Calculated properties

orthorhombic BaB₂C₄ [Ama2] | PBEsol, quasi-harmonic to first order | average Grüneisen parameter at 300 K (PBEsol): 0.79 | (∂P/∂T)_V at 300 K from PBEsol: 1.22 MPa/K